Computed values

bare TiN(100), reaction Ta(NMe2)5 → Ta(NMe2)4* + NMe2* (Ta(NMe2)5 = pentakis(dimethylamido)tantalum), 1.16 nm² cell
functional: r2SCAN+rVV10
remark: crowded by its periodic images
atoms-in-molecules (AIM) charge of the reacting Ti atom at the transition state: 1.92 e
atoms-in-molecules (AIM) charge of the reacting Ta atom at the transition state: 2.51 e
atoms-in-molecules (AIM) charge of the reacting N atom at the transition state: -1.18 e

non-crystalline TiO2 with 4.1 surface OH groups per square nanometer, reaction MoO2(acac)2 → MoO2(acac)* + acac* (MoO2(acac)2 = bis(acetylacetonato)dioxomolybdenum), simulation cell cross-section 1.46 nm²
functional: r2SCAN+rVV10
remark: an unconfirmed saddle; one patch of a glass that a learned potential made
atoms-in-molecules (AIM) charge of the reacting Ti atom at the transition state: 2.38 e
atoms-in-molecules (AIM) charge of the reacting Mo atom at the transition state: 2.77 e